{"formula": "cyclo[CH(SiCl₂)CHCHCHCH]* on Si-terminated PtSi(011) (lattice axes b < a < c)", "xc": "rev-vdW-DF2", "shortest adsorbate-to-substrate Si–Pt bond distance [Å]": 2.39, "shortest adsorbate-to-substrate C–Si bond distance [Å]": 1.97, "Cl–Si bond length in the adsorbate [Å]": 2.09, "Si–C bond length in the adsorbate [Å]": 1.87, "largest C-C bond length inside the adsorbate [Å]": 1.56}
{"formula": "trisilylamine adsorbed on bare Pt(111)", "case": "coverage 0.94 per nm², reacted: split into Si3NH3 (on Pt) and 6 × H (on Pt), 6 Si-H bonds opened", "xc": "rev-vdW-DF2", "shortest Si(adsorbate)-Pt(surface) bond length [Å]": 2.32}